Crystal, Space group, Functional, G [GPa], Young's modulus E [GPa], ν, D_calc [g cm⁻³], Modulus of hydrostatic compression [GPa], Universal elastic anisotropy (AU), measured
Ni₂Lu₃Ge₃, #63, r2SCAN, 73.6, 181, 0.23, 10, 112, 0.01, -
AgKO, #139, r2SCAN, 14.0, 36.9, 0.32, 4.11, 33.3, 0.98, "AgKO (tetragonal, I-4): density = 4.04 g/cm³ (X-ray density)"
PdMgLa₄, #216, r2SCAN, 17.1, 45.0, 0.31, 5.93, 40.1, 0.05, -
IrGe, P63/mmc, r2SCAN, 78.3, 209, 0.33, 13.6, 203, 1.6, -
CuRh₃Sc₄, #123, r2SCAN, 58.4, 153, 0.31, 6.87, 132, 0.07, -
Ta₂OTe₄Br₁₀, #2, r²SCAN+rVV10, 7.4, 19.4, 0.32, 5.30, 16.2, 2.3, -
NiGdO₂, #12, r²SCAN+U, 24.7, 69.2, 0.40, 6.41, 115, 12, -
SnGa₃Cu₄Y₂, #115, r2SCAN, 42.3, 111, 0.32, 7.17, 100, 0.25, -
Zr4Ga3Ge, Pmm2, r2SCAN, 80.2, 199, 0.24, 7.04, 126, 0.76, -
CrPd9Sn2, P4/mmm, r2SCAN, 53.1, 144, 0.36, 11.1, 166, 0.98, -
Al₅PtRh₄, #123, r2SCAN, 62.0, 170, 0.37, 9.16, 214, 5.5, -
Al₉Rh₂La₃, #71, r2SCAN, 58.6, 144, 0.23, 5.13, 86.0, 0.43, -
Y2Co3Ni, R-3m, r2SCAN, 45.7, 121, 0.32, 7.38, 110, 0.40, -
Zr₈O₂N₃, #12, r2SCAN, 109, 273, 0.26, 6.92, 186, 0.09, -
In₄AuPt₂, #166, r2SCAN, 21.3, 59.5, 0.40, 11.4, 97.5, 1.8, -
MgCr₂O₁₀P₂, #2, r²SCAN+U, 85.6, 208, 0.21, 3.59, 119, 0.55, -
NbTeI3, P2/c, r²SCAN+rVV10, 6.2, 16.4, 0.33, 5.59, 15.9, 8.9, -
Pt₃Ni₃Mn₂, #47, r2SCAN, 94.4, 244, 0.29, 13.7, 197, 0.87, -
Al₃Co₂Ti, #123, r2SCAN, 103, 250, 0.22, 5.28, 148, 0.66, -
PdDyGe, #44, r2SCAN, 50.7, 132, 0.30, 9.80, 106, 0.21, -
Ir₇Ba₂O₁₈, #2, r2SCAN, 71.8, 185, 0.29, 9.67, 142, 0.56, -
Fe₄Te₃S, #99, r²SCAN+rVV10, 18.7, 45.3, 0.21, 5.68, 23.6, 1.1, -
TlZnEr, #194, r2SCAN, 46.2, 115, 0.24, 10.9, 71.4, 0.25, -
RhIr2Pt, R3m, r2SCAN, 162, 416, 0.28, 19.7, 322, 0.26, -
Pt₄MgSr₂Ge₃, #115, r2SCAN, 22.3, 62.5, 0.40, 9.97, 102, 2.7, -
Ni3InTe2, I4/mmm, r2SCAN, 37.8, 98.6, 0.30, 7.75, 80.8, 0.34, -
Ga₅NiMg, #123, r2SCAN, 19.8, 55.0, 0.39, 6.31, 79.9, 1.3, -
Sr2CaSn9, P4/mmm, r2SCAN, 26.5, 66.8, 0.26, 6.38, 46.5, 0.10, -
C₁₁H₉NO₄, #4, r²SCAN+rVV10, 5.2, 13.9, 0.34, 1.56, 13.7, 6.2, -
Tb2OS2, P21/c, r2SCAN, 46.8, 121, 0.29, 6.77, 97.2, 0.23, -
Al₇Tl₃S₁₂, #4, r2SCAN, 15.2, 38.0, 0.25, 3.61, 25.0, 0.19, -
ScZr2Zn5, I4/mmm, r2SCAN, 42.4, 112, 0.32, 6.76, 101, 2.0, -